At the derived from r²SCAN+rVV10 and from the RPA on formation and cohesion (on r²SCAN's orbitals) level, ordered CdTe0.25Se0.75 [Pmm2, No. 25] shows a negative of the RPA formation enthalpy per unit volume of 3.63 kJ/cm³. According to derived from r²SCAN+rVV10 and from the RPA on formation and cohesion (on r²SCAN's orbitals), ordered CdTe0.5Se0.5 [P-4m2, No. 115] has a negative of the RPA formation enthalpy per unit volume of 3.13 kJ/cm³. At the derived from r²SCAN and from the RPA on formation and cohesion (on r²SCAN's orbitals) level, zirconium rhodium boride (Zr2Rh6B) [Fm-3m, No. 225] shows a negative of the RPA formation enthalpy per unit volume of 9.44 kJ/cm³.